Calculations on SnAlNaTeSe3 (P1, triclinic) (at 2 GPa) with r2SCAN yield a mean atomic volume of 28.9 Å^3/atom.
Calculations on Ba2Te2Se3S (Fmm2) with PET-OMAD-S (machine-learned potential) yield a θD^el of 192.3 K.
With r2SCAN, we obtain for La4Se3O4 (Amm2, orthorhombic) (-1.6% biaxial strain in the (010) plane) a d_max from O to its first coordination shell of 2.441 angstrom and an out-of-plane strain normal to (010) of 1.032 %.
With r2SCAN, we obtain for VZrHf2N2 (Pm, monoclinic) (on the lattice of Hf2TiVN2) a DOS within ~0.2 eV of EF of 0.387 states/eV per atom, a Drude plasma energy ħω_p averaged over directions of 3.186 eV and a ⟨ρλ⟩ (orientational average) of 18.71 10⁻¹⁶ Ω m².
Calculations on Mo2Si (I4/mcm, tetragonal) with PBEsol (remark: without LO-TO splitting) yield a highest Γ-point phonon frequency of 483 cm^-1.
Calculations on Mg4AsSe2Cl (I4/mmm, tetragonal) with HSE06 yield a calculated E_gap of 2.15 eV.
Calculations on MgSbSe2I (C2/m, monoclinic) with r2SCAN yield a lowest optical phonon frequency at Γ (imaginary shown as negative) of 37.80 cm^-1, a mean high-frequency relative permittivity of 7.756 and a long-wavelength refractive index n∞ averaged over polarisation directions of 2.785.
With PBEsol, we obtain for Ag2PtZr (Cmcm, orthorhombic) a DOS within ~0.2 eV of EF of 0.547 states/eV per atom, a G_Hill of 37.49 GPa, a VRH-averaged elastic modulus E of 103.2 GPa, a νH of 0.376, an aggregate compressional wave velocity VP of 3.970 km s⁻¹ and a polycrystalline transverse sound velocity of 1.771 km s⁻¹.